{"formula": "scandium bismuth oxide Sc2BiO", "sg": "P4/nmm, no. 129", "case": "neutral O interstitial, 32-atom supercell, elemental reference states", "xc": "MACE-MPA-0 (machine-learned potential)", "formation energy [eV]": -2.9}